compound, method, formation energy [eV atom⁻¹]
MoSi2-type CuHf₂, BLYP, -0.18